Computed values

clean AlN(10-10) surface, ordered monolayer of the carboxylic acid C19H38O2 (R-COOH → RCOO* + H*, R = octadecyl, H* on a surface anion), 3.24 molecules per nm², 1 per cell / rev-vdW-DF2 (remark: this kind of calculation missed its lab check; such changes were mostly too negative) / work function change upon coating (vacuum level shift, no band bending): -1.49 eV
clean Pt(111) single-crystal surface, ordered monolayer of the phosphonic acid C8H19O3P (R-PO(OH)2 → RPO3H* + ½ H2, R = octyl), 3.75 molecules per nm², 1 per cell / optB88-vdW on rev-vdW-DF2 geometries (remark: this kind of calculation missed its lab check; such changes were mostly too negative; noisy by about 0.05 eV) / work function shift relative to the uncoated surface: -1.76 eV
clean Ir(111) single-crystal surface, ordered monolayer of the alcohol C12H26O (R-OH → RO* + ½ H2, R = dodecyl), 5.24 molecules per nm², 1 per cell / rev-vdW-DF2 (remark: this kind of calculation missed its lab check; such changes were mostly too negative) / work function shift relative to the uncoated surface: -1.25 eV
clean Cu(100) single-crystal surface, ordered monolayer of the carboxylic acid C7H5F9O2 (R-COOH → RCOO* + ½ H2, R = 1H,1H,2H,2H-perfluorohexyl), 3.16 molecules per nm², 1 per cell / r2SCAN+rVV10 on rev-vdW-DF2 geometries (remark: this kind of calculation missed its lab check; such changes were mostly too negative) / work function shift relative to the uncoated surface: 0.64 eV
clean GaN(10-10) surface, ordered monolayer of the carboxylic acid C12H22O2 (R-COOH → RCOO* + H*, R = undec-10-enyl, H* on a surface anion), 4.06 molecules per nm², 2 per cell / optB88-vdW on rev-vdW-DF2 geometries (remark: this kind of calculation missed its lab check; such changes were mostly too negative) / work function change upon coating (vacuum level shift, no band bending): -0.70 eV
clean RuAl(110) surface, ordered monolayer of the phosphonic acid C2H7O3P (R-PO(OH)2 → RPO3H* + ½ H2, R = ethyl), 3.19 molecules per nm², 2 per cell / r2SCAN+rVV10 on rev-vdW-DF2 geometries (remark: this kind of calculation missed its lab check; r2SCAN+rVV10's magnetism here may be an artefact; such changes were mostly too negative) / work function shift relative to the uncoated surface: -1.52 eV
bare wurtzite ZnO(10-10), ordered monolayer of the alcohol C8H18O (R-OH → RO* + H*, R = octyl, H* on a surface anion), 3.98 molecules per nm², 2 per cell / BEEF-vdW on rev-vdW-DF2 geometries (remark: this kind of calculation missed its lab check; such changes were mostly too negative; protons moved, so the layer isn't quite the equation's product) / work function change upon coating (vacuum level shift, no band bending): -0.90 eV
bare tetragonal SrTiO3(001), TiO2-ended, ordered monolayer of the phosphonic acid C10H6F17O3P (R-PO(OH)2 → RPO3H* + H*, R = 1H,1H,2H,2H-perfluorodecyl, H* on a surface anion), 1.65 molecules per nm², 1 per cell / BEEF-vdW on rev-vdW-DF2 geometries (remark: this kind of calculation missed its lab check; such changes were mostly too negative) / work function change upon coating (vacuum level shift, no band bending): -0.56 eV
clean TiN(100) surface, ordered monolayer of the phosphonic acid C11H26NO3P (R-PO(OH)2 → RPO3H* + ½ H2, R = 11-aminoundecyl), 3.2 molecules per nm², 2 per cell / r2SCAN+rVV10 on rev-vdW-DF2 geometries (remark: this kind of calculation missed its lab check; such changes were mostly too negative) / work function shift relative to the uncoated surface: -0.24 eV
bare rutile SnO2(110), ordered monolayer of the carboxylic acid C19H38O2 (R-COOH → RCOO* + H*, R = octadecyl, H* on a surface anion), 3.11 molecules per nm², 2 per cell / optB88-vdW on rev-vdW-DF2 geometries (remark: this kind of calculation missed its lab check; sensitive to the slab's thickness; such changes were mostly too negative) / work function change upon coating (vacuum level shift, no band bending): -1.73 eV
clean NiAl(110) surface, ordered monolayer of the carboxylic acid C11H5F17O2 (R-COOH → RCOO* + ½ H2, R = 1H,1H,2H,2H-perfluorodecyl), 2.89 molecules per nm², 1 per cell / rev-vdW-DF2 (remark: this kind of calculation missed its lab check; such changes were mostly too negative) / work function shift relative to the uncoated surface: 0.14 eV
clean Ta(110) single-crystal surface, ordered monolayer of the carboxylic acid C7HF5O2 (R-COOH → RCOO* + ½ H2, R = pentafluorophenyl), 4.35 molecules per nm², 2 per cell / rev-vdW-DF2 (remark: this kind of calculation missed its lab check; such changes were mostly too negative; a carboxylate has bent over, and binds through its carbon too) / work function shift relative to the uncoated surface: 0.43 eV
clean Rh(111) single-crystal surface, ordered monolayer of the sulfonic acid C4H10O3S (R-SO3H → RSO3* + ½ H2, R = butyl), 3.22 molecules per nm², 1 per cell / optB88-vdW on rev-vdW-DF2 geometries (remark: this kind of calculation missed its lab check; such changes were mostly too negative; noisy by about 0.05 eV) / work function shift relative to the uncoated surface: -2.13 eV
bare Ag(111), ordered monolayer of the thiol C11H22S (R-SH → RS* + ½ H2, R = undec-10-enyl), 3.97 molecules per nm², 2 per cell / optB88-vdW on rev-vdW-DF2 geometries (remark: this kind of calculation missed its lab check; without the metal adatoms that real thiolates bind; such changes were mostly too negative; noisy by about 0.05 eV) / work function shift relative to the uncoated surface: -0.43 eV